DFT results

r²SCAN + spin-orbit coupling run on Co2NiRh3 [Cmmm] finished: magnetic anisotropy constant = 1.49 MJ/m³, magnetic anisotropy energy = 0.24 meV per magnetic atom, magnetic anisotropy field = 3.1 T, magnetic hardness parameter = 1.14, bound on the energy product = 287 kJ/m³, spin magnetisation = 1.20 T
r²SCAN+U+rVV10 run on Br8 Ga2 V1 [C2/m] finished: electron density of states mass = 0.55 m_e, effective density of conduction states at 300 K = 1e+19 per cm³, distance to the next conduction band of its spin = 0.60 eV, hole mass = 47 m_e, hole density of states mass = 11 m_e, effective density of valence states at 300 K = 9.7e+20 per cm³
r2SCAN run on ordered La2AgIn0.5Ga0.5 [R-3m] finished: magnetic moment = 0.1 μB per atom
r2SCAN run on Al3 Sc2 V1 [R-3m] finished: field gradient Vzz (Sc) = 3.01 ×10²¹ V/m², field gradient's asymmetry (Sc) = 0.00, quadrupole coupling size (Sc) = 16.0 MHz, highest NQR line (Sc) = 3.43 MHz, field gradient Vzz (V) = 0.59 ×10²¹ V/m², field gradient's asymmetry (V) = 0.00
r2SCAN run on ordered ScGa0.75Al0.25 [Pmm2] finished: mean Bader charge (Sc) = 1.48 e, mean Bader charge (Ga) = -1.74 e, mean Bader charge (Al) = -0.71 e
r²SCAN+rVV10 run on Ag1 Ho1 Sr1 Te3 [P21/m] finished: electron effective mass = 0.41 electron masses
r2SCAN run on hexagonal Ni3N finished: colour CIELAB (L*) = 78, colour CIELAB (a*) = -1, colour CIELAB (b*) = 5, colour CIELAB (C*) = 5
r2SCAN run on Ag3 Ga1 Sr4 [Pmm2] finished: interband ε2 (0.5 eV) = 82, interband ε2 (0.75 eV) = 44, interband ε2 (1 eV) = 26, interband ε2 (1.25 eV) = 19, interband ε2 (1.5 eV) = 14, interband ε2 (2 eV) = 9.0